According to DFT (r2SCAN), Ba7Hf4O13 [#139] has a bulk modulus B0 of 66 GPa. At the r2SCAN+rVV10 level, Ti4Sb2S11 [#2] shows a bulk modulus B0 of 27 GPa. According to DFT (r2SCAN), Sr7Ru12O36(O2)2 [#2] has a D_calc of 4.96 g/cm3, an energy above the convex hull of competing phases of 23 meV/atom and a cohesive energy Ec of 5.04 eV/atom. At the hybrid DFT (HSE06) level, Sr3Al2Hf2SiO12 [#142] shows a calculated minimum direct energy gap of 5.81 eV, a D_calc of 5.77 g/cm3 and an energy above the convex hull of competing phases of 24 meV/atom.